the loss of one H atom from adsorbed CH3CHCH2 to the Al/Sc-terminated Al3Sc(111) surface, leaving CH3CHCH* and H* was studied in rev-vdW-DF2 (remark: this method missed its lab check), where its Ea from the adsorbed reactant equals 0.91 eV and its TS energy vs. gas-phase reactant equals 0.04 eV.
the surface reaction SiI2CH3(ad) → CH3(ad) + SiI2(ad) on Si-terminated TiSi2(021) (C49 phase, axis order a < c < b) was studied in rev-vdW-DF2 (remark: this method missed its lab check; further bonds break past the saddle), where its Ea from the adsorbed reactant equals 1.53 eV.
Within RPBE//rev-vdW-DF2, the surface reaction CCCHCHCHO_ads → CCCHCCHO_ads + H_ads on single-crystal Cu(111) is found to have an Ea from the adsorbed reactant of 1.41 eV.
the reaction MoO2I2* → MoOI2* + O* on Mo(111) was studied in RPBE//rev-vdW-DF2 (remark: a bond is so stretched that an adsorbate may be little more than its pieces; it probably has a faster way to split), where its Ea from the adsorbed reactant equals 0.50 eV.
Within r²SCAN+rVV10//rev-vdW-DF2, the reaction CH3CNHCH2* → CH3CNCH2* + H* on Ni-terminated δ-Ni2Si(100) (axes b < a < c) (remark: the same calculation in rev-vdW-DF2 missed its lab check) is found to have an Ea from the adsorbed reactant of 1.31 eV.
the reaction Al(CH2CHCH2)(N(CH3)2)2* → Al(N(CH3)2)2* + CH2CHCH2* on Al/Co-terminated CoAl(110) was studied in RPBE//rev-vdW-DF2 (remark: the program warned about an electronic state), where its Ea from the adsorbed reactant equals 0.47 eV.
C-H bond scission in adsorbed CH to give C* + H* on N/Ti-terminated TiN(100) was studied in RPBE//rev-vdW-DF2, where its Ea from the adsorbed reactant equals 1.51 eV.
Within RPBE//rev-vdW-DF2, Cl atom transfer from adsorbed AlCl4 to the Al-terminated Al3Ti(110) surface, leaving AlCl3* is found to have an Ea from the adsorbed reactant of 0.00 eV.
the loss of one I atom from adsorbed SiHI3 to the Co/Si-terminated CoSi(100) surface, leaving SiHI2* and I* was studied in RPBE//rev-vdW-DF2 (remark: an adsorbate has partly split; the barrier may be too low, as DFT didn't follow the whole path; it probably has a faster way to split), where its Ea from the adsorbed reactant equals 0.19 eV.
Within rev-vdW-DF2, the reaction SiH2Cl* → SiH2* + Cl* on Si-terminated TiSi(210) (axes b < c < a) (remark: this method missed its lab check) is found to have an Ea from the adsorbed reactant of 0.06 eV.
the reaction IrO(EtCp)* → Ir(EtCp)* + O* on Ir(111) was studied in r²SCAN+rVV10//rev-vdW-DF2 (remark: the same calculation in rev-vdW-DF2 missed its lab check), where its Ea from the adsorbed reactant equals 0.46 eV.
Cp(ads) → cyclo[CCHCHCHCH](ads) + H(ads) on the Si-terminated (110) surface of Mo3Si was studied in optB88-vdW//rev-vdW-DF2 (remark: the same calculation in rev-vdW-DF2 missed its lab check), where its Ea from the adsorbed reactant equals 1.05 eV.
Within optB88-vdW//rev-vdW-DF2, HCOOH(a) → HCOO(a) + H(a) on the Rh(111) surface with a preadsorbed carbon density of 4.0 atoms/nm² (1.01 nm² cell) (remark: the same calculation in rev-vdW-DF2 missed its lab check on clean surfaces' barriers) is found to have an Ea from the adsorbed reactant of 0.68 eV and an activation barrier for the back reaction starting from separately adsorbed products of 0.89 eV.
the reaction MoH(NH3)Cp2* → MoHCp2* + NH3* on Mo/N-terminated β-Mo2N(001) was studied in rev-vdW-DF2 (remark: this method missed its lab check), where its Ea from the adsorbed reactant equals 0.61 eV.
Within optB88-vdW//rev-vdW-DF2, the CH3C(CH)OH* → CH3C(C)OH* + H* step on ruthenium/silicon-terminated CsCl-type RuSi(110) (remark: the same calculation in rev-vdW-DF2 missed its lab check) is found to have an Ea from the adsorbed reactant of 0.23 eV.
the reaction CH3N(CH2)CH3* → CH3N(CH)CH3* + H* on Co(0001) was studied in RPBE//rev-vdW-DF2, where its Ea from the adsorbed reactant equals 0.65 eV.
the reaction TiF(a) → Ti(a) + F(a) on Ti5Si3(0001) with a mixed Si/Ti termination was studied in RPBE//rev-vdW-DF2 (remark: its magnetic state may differ from rev-vdW-DF2's), where its Ea from the adsorbed reactant equals 0.70 eV.
Within r²SCAN+rVV10//rev-vdW-DF2, SiH3_ad → SiH2_ad + H_ad on IrSi (011) (Si-terminated, axes b < a < c) (remark: the same calculation in rev-vdW-DF2 missed its lab check; the saddle is mainly another motion than the bond's breaking; further bonds break past the saddle) is found to have an Ea from the adsorbed reactant of 0.54 eV.
SiCl(CH3)2* → SiClCH3* + CH3* on Ni(111) was studied in rev-vdW-DF2 (remark: this method missed its lab check), where its Ea from the adsorbed reactant equals 0.51 eV.
Within rev-vdW-DF2, the reaction Ni(Cp)* → Ni(cyclo[CCHCHCHCH])* + H* on Si-terminated NiSi2(111) (remark: this method missed its lab check) is found to have an Ea from the adsorbed reactant of 1.84 eV.
SiH3I_ad → SiH3_ad + I_ad on PtSi (011) (Si-terminated, axes b < a < c) was studied in rev-vdW-DF2 (remark: this method missed its lab check), where its Ea from the adsorbed reactant equals 0.12 eV and its TS energy vs. gas-phase reactant equals -0.36 eV.
Within r²SCAN+rVV10//rev-vdW-DF2, H atom transfer from adsorbed CH3CH(CH3)CH3 to the Al-terminated RuAl(100) surface, leaving CH3CH(CH2)CH3* (remark: the same calculation in rev-vdW-DF2 missed its lab check) is found to have an Ea from the adsorbed reactant of 1.50 eV and a TS energy vs. gas-phase reactant of 1.12 eV.
Within RPBE//rev-vdW-DF2, the reaction Cu(C2H4)* → Cu* + C2H4* on Al-terminated θ-CuAl2(001) is found to have an Ea from the adsorbed reactant of 0.28 eV.
Within rev-vdW-DF2, the reaction CH3C(CH2)CH2* → tmm* + H* on Ru(10-11) (tmm: trimethylenemethane) (remark: this method missed its lab check) is found to have an Ea from the adsorbed reactant of 0.42 eV.
Within rev-vdW-DF2, the reaction AlCpI* → AlI* + (Cp)* on Al/Ni-terminated NiAl(110) (remark: this method missed its lab check; the saddle has no imaginary mode on a rigid slab) is found to have an Ea from the adsorbed reactant of 0.63 eV.
the dissociation of SiH2N(C(CH3)(NCH3))(CH3)* into SiHN(C(CH3)(NCH3))(CH3)* and H* on Ni/Si-terminated NiSi(111) was studied in r²SCAN+rVV10//rev-vdW-DF2 (remark: the same calculation in rev-vdW-DF2 missed its lab check; the barrier may be too low, as DFT didn't follow the whole path), where its Ea from the adsorbed reactant equals 0.74 eV.
Within optB88-vdW//rev-vdW-DF2, the Rh(PF3)* → Rh* + PF3* step on aluminum/rhodium-terminated RhAl(110) (remark: the same calculation in rev-vdW-DF2 missed its lab check) is found to have an Ea from the adsorbed reactant of 1.04 eV.
Within rev-vdW-DF2, SiF3N(CH3)2(ads) → SiF2N(CH3)2(ads) + F(ads) on tetragonal MoSi2(110) (Mo/Si termination) (remark: this method missed its lab check; DFT didn't follow the whole path) is found to have an Ea from the adsorbed reactant of 0.39 eV and a TS energy vs. gas-phase reactant of -0.34 eV.
SiCl2N(CH3)2(a) → N(CH3)2(a) + SiCl2(a) at the Si-terminated NbSi2(10-12) surface was studied in r²SCAN+rVV10//rev-vdW-DF2 (remark: the same calculation in rev-vdW-DF2 missed its lab check), where its Ea from the adsorbed reactant equals 0.67 eV.
bond cleavage in CH3NH2* yielding CH2NH2* + H* on ε-TaN(10-11) terminated by N atoms was studied in RPBE//rev-vdW-DF2, where its Ea from the adsorbed reactant equals 1.14 eV and its TS energy vs. gas-phase reactant equals -0.11 eV.
the reaction CH2CC* → CH2* + C2* on Si-terminated MnP-type RhSi(011) (axes b < a < c) was studied in RPBE//rev-vdW-DF2, where its Ea from the adsorbed reactant equals 1.26 eV.